crystal	space group	system	functional	remark	energy relative to the ordered P2/m structure [meV/atom]
Nb2V2Pt	Pm	Pm order with 55% unlike pairs	AM05	doubtful: it includes the strain energy of another functional's geometry	7.527